Simulation summary

rVV10 gives OsIrSe4 (P2/m) a density of states within about 0.2 eV of the Fermi energy of 0.997 states/eV per atom.
WC gives FePtNi2 (P4mm) a density of states within about 0.2 eV of the Fermi energy of 1.200 states/eV per atom, an avg. Fermi velocity vF of 2.872 10⁵ m/s, a spin polarization P close to the Fermi level of -66.00 % and a largest on-site spin moment of 2.839 μB.
r²SCAN+rVV10 gives MoAs (I41md) (-1% biaxial strain in the (001) plane) a density of states within about 0.2 eV of the Fermi energy of 0.659 states/eV per atom and an avg. Fermi velocity vF of 3.525 10⁵ m/s.
r2SCAN meta-GGA gives Hf2ZrRuN4 (Pmmm) (biaxial ε∥ = -1.6%, (001) plane) a density of states within about 0.2 eV of the Fermi energy of 0.341 states/eV per atom, a strain energy of 10.09 meV/atom and a mean in-plane normal stress in the tension-positive convention of -8.845 GPa.
r2SCAN meta-GGA gives NaS (Pm-3m) a density of states within about 0.2 eV of the Fermi energy of 0.882 states/eV per atom, an avg. Fermi velocity vF of 5.093 10⁵ m/s and a total energy with respect to the P-62m structure of 417.1 meV/atom.
DFT (PBE) predicts that Fe7Co (C2/m) (+1.5% axial strain in the [001] direction) has a density of states within about 0.2 eV of the Fermi energy of 0.779 states/eV per atom, a spin polarization P close to the Fermi level of 24.85 %, a largest on-site spin moment of 2.468 μB, a strain energy of 1.581 meV/atom and an axial stress under uniaxial loading (tensile positive) of 3.341 GPa.
vdW-DF-cx predicts that ordered PtGe0.25Si0.75 (R3m) has a density of states within about 0.2 eV of the Fermi energy of 0.220 states/eV per atom.
DFT (PBE) gives NiAgIn (P63/mmc) a density of states within about 0.2 eV of the Fermi energy of 0.535 states/eV per atom.
DFT (PBE) predicts that Pt2CuAl (P4/mmm) (+3% axial strain in the [110] direction) has a density of states within about 0.2 eV of the Fermi energy of 0.182 states/eV per atom, an avg. Fermi velocity vF of 6.314 10⁵ m/s, a strain energy of 7.704 meV/atom and an axial stress under uniaxial loading (tensile positive) of 5.500 GPa.
DFT (PBEsol) gives HfWTi2Si4 (Pm) (+1% uniaxial strain along [010]) a density of states within about 0.2 eV of the Fermi energy of 0.598 states/eV per atom, a strain energy of 0.750 meV/atom and an axial stress under uniaxial loading (tensile positive) of 1.493 GPa.
DFT-LDA predicts that KInHf2Se6 (Amm2) (P = 6 GPa) (remark: doubtful) has a density of states within about 0.2 eV of the Fermi energy of 0.185 states/eV per atom.
DFT (PBEsol) predicts that CuAl (Pm-3m) has a density of states within about 0.2 eV of the Fermi energy of 0.323 states/eV per atom and an avg. Fermi velocity vF of 8.950 10⁵ m/s.